First-principles data

At the r2SCAN meta-GGA level, a (20-21)-oriented surface of Ti6Al2C (No. 164) shows a specific surface energy of 1.94 J m⁻².

According to r2SCAN meta-GGA, a (150)-oriented surface of FeSiB (No. 63) has a specific surface energy of 0.86 J m⁻².

At the r2SCAN meta-GGA level, a (111)-oriented surface of orthorhombic molybdenum hemicarbide shows a specific surface energy of 2.73 J m⁻².

According to r2SCAN meta-GGA, a (110)-oriented surface of CaBeO2 (No. 19) has a specific surface energy of 0.86 J m⁻².

According to r2SCAN+rVV10, a (130)-oriented surface of In2Te2S (No. 9) has a specific surface energy of 0.48 J m⁻².

At the r2SCAN meta-GGA level, a (107)-oriented surface of Fe3Co4 (No. 139) shows a specific surface energy of 2.68 J m⁻².

According to r2SCAN meta-GGA, a (110)-oriented surface of HfW7 (No. 229) has a specific surface energy of 3.23 J m⁻².

At the r2SCAN meta-GGA level, a (100)-oriented surface of KMgBO3 (No. 198) shows a specific surface energy of 0.78 J m⁻².